Computed values

When gaseous Sb(OMe)2 (name: dimethoxoantimony) is calculated with binary-encounter-Bethe (BEB) theory on Hartree-Fock orbitals with an ωB97M-V threshold (remark: not checked against measurements), the peak total electron-impact ionization cross section is 12.5 Å² and the electron energy at the peak of the ionization cross section is 77 eV.
When gaseous Si(NHMe) (name: (methylamido)silicon) is calculated with binary-encounter-Bethe (BEB) theory on Hartree-Fock orbitals with an ωB97M-V threshold (remark: not checked against measurements), the peak total electron-impact ionization cross section is 9.17 Å² and the electron energy at the peak of the ionization cross section is 62 eV.
When gaseous Ir(NH2)3 (name: triamidoiridium) is calculated with binary-encounter-Bethe (BEB) theory on Hartree-Fock orbitals with an ωB97M-V threshold (remark: not checked against measurements; Hartree-Fock's electronic state may differ from DFT's), the peak total electron-impact ionization cross section is 14.3 Å² and the electron energy at the peak of the ionization cross section is 76 eV.
We ran binary-encounter-Bethe (BEB) theory on Hartree-Fock orbitals with an ωB97M-V threshold on gaseous AlH2(NEtMe) (name: (ethylmethylamido)dihydridoaluminium) (remark: not checked against measurements) and found that its peak total electron-impact ionization cross section is 14.1 Å² and its electron energy at the peak of the ionization cross section is 70 eV.